{"compound": "NbLuSr2O6", "space_group": "P2_1/c", "method": "r2SCAN", "electronic permittivity": 4.33, "lowest optical vibration at Γ [cm⁻¹]": 87, "highest vibration at Γ, with the longitudinal shift [cm⁻¹]": 792, "mean frequency of the polar vibrations [cm⁻¹]": 164}
{"compound": "ZrSrN2", "space_group": "R-3m", "method": "r2SCAN", "electronic permittivity": 9.11}
{"compound": "K5BiMoO4", "space_group": "P21", "method": "r2SCAN", "electronic permittivity": 4.86, "lowest optical vibration [cm⁻¹]": 23, "highest vibration at Γ, with the longitudinal shift [cm⁻¹]": 939, "frequency of K in step with its own copies [cm⁻¹]": 112}
{"compound": "LuGeF7", "space_group": "P2_12_12_1", "method": "r2SCAN", "electronic permittivity": 2.23, "lowest optical vibration at Γ [cm⁻¹]": 59, "highest vibration at Γ, with the longitudinal shift [cm⁻¹]": 699}
{"compound": "Ir2ZnSe4", "space_group": "Fd-3m", "method": "r2SCAN", "electronic permittivity": 12.52}
{"compound": "AgNaS", "space_group": "P4/nmm", "method": "r2SCAN", "electronic permittivity": 5.91, "lowest optical vibration at Γ [cm⁻¹]": 38, "highest vibration at Γ, with the longitudinal shift [cm⁻¹]": 273, "mean frequency of the polar vibrations [cm⁻¹]": 43}
{"compound": "antimony(III) bromide", "space_group": "R-3", "method": "r2SCAN", "electronic permittivity": 4.37}
{"compound": "LiICl4", "space_group": "P4/n", "method": "r2SCAN", "electronic permittivity": 3.70}